compound; symmetry; case; theory; remark; result
MoS3SeV; Pm, No. 6; -; rVV10; -; "DOS near EF (about ±0.2 eV) 0.554 states/eV per atom; VRH shear modulus G 28.77 GPa; isotropic Young's modulus in the Voigt–Reuss–Hill (VRH) scheme 73.11 GPa; polycrystalline Poisson's ratio ν (Hill average) 0.271"
CuIn5; P4/mmm, No. 123; -; GGA-PBEsol; doubtful; DOS near EF (about ±0.2 eV) 0.444 states/eV per atom
NiSe4Y5; I4/m, No. 87; under biaxial strain of +2.4% in the (001) plane; GGA-PBEsol; -; "DOS near EF (about ±0.2 eV) 0.707 states/eV per atom; strain-induced change in total energy 14.51 meV atom⁻¹; half-trace of the in-plane stress tensor (compression negative) 3.932 GPa"
As4CdGe2Mn; I-4, No. 82; -; GGA-PBEsol; -; "DOS near EF (about ±0.2 eV) 0.217 states/eV per atom; near-EF spin polarization -21.94 %; largest on-site spin moment 3.797 μ_B"
GeRh5; C2/m, No. 12; at 9 GPa; rSCAN; -; DOS near EF (about ±0.2 eV) 1.069 states/eV per atom
B4BaNb; P6/mmm, No. 191; in the unit cell of CaNbB4; r²SCAN; -; DOS near EF (about ±0.2 eV) 0.353 states/eV per atom
FeRuSc4; I422, No. 97; at 4 GPa; GGA-PBEsol; -; "DOS near EF (about ±0.2 eV) 0.850 states/eV per atom; VRH shear modulus G 31.57 GPa; isotropic Young's modulus in the Voigt–Reuss–Hill (VRH) scheme 86.65 GPa; single-crystal elastic constant C11 166.2 GPa; single-crystal elastic constant C12 99.51 GPa; single-crystal elastic constant C13 74.81 GPa"
BiHf; P213, No. 198; -; HSE12; -; "DOS near EF (about ±0.2 eV) 0.326 states/eV per atom; VRH shear modulus G 55.16 GPa; isotropic Young's modulus in the Voigt–Reuss–Hill (VRH) scheme 141.3 GPa; single-crystal elastic constant C11 210.8 GPa; single-crystal elastic constant C12 55.49 GPa; single-crystal elastic constant C44 43.76 GPa"
Hf3Pd5; P4/mmm, No. 123; -; HSE; -; DOS near EF (about ±0.2 eV) 0.337 states/eV per atom
AlMn2Pb; P4/mmm, No. 123; -; r²SCAN; -; "DOS near EF (about ±0.2 eV) 0.688 states/eV per atom; average Fermi velocity 4.403 10⁵ m/s; near-EF spin polarization -52.92 %"
ThCr2Si2-type As2BaPd2; -; at 4.5 GPa; HSE12s; -; DOS near EF (about ±0.2 eV) 0.341 states/eV per atom
BInP2; P3m1, No. 156; (0001)-plane biaxial strain: +1.5%, cell clamped out of plane; GGA-PBEsol; -; "DOS near EF (about ±0.2 eV) 0.157 states/eV per atom; strain-induced change in total energy 4.277 meV atom⁻¹; half-trace of the in-plane stress tensor (compression negative) 2.593 GPa"